DFT results

CH₃CH₂CH₂* → CH₃CHCH₂* + H* on Co/Si-terminated CoSi(100); optB88-vdW//rev-vdW-DF2 (remark: not checked against measurements); reaction energy (each species adsorbed separately): 0.14 eV
hydroxylated monoclinic HfO2(001), with 7.6 bridging OH per nm², reaction O-H* + O-Hf(NMe2)3* → (O)2Hf(NMe2)2* + HNMe2 (later ligand exchange; following O-H* + Hf(NMe2)4 → O-Hf(NMe2)3* + HNMe2; the grafted Hf is bonded to two O and one OH of the surface), 1.06 nm² cell; RPBE//r2SCAN+rVV10 (remark: not checked against measurements); reaction energy (to the separated products): -0.58 eV; reaction energy (to the adsorbed products, before desorption): -0.73 eV; desorption energy of the gaseous product: 0.15 eV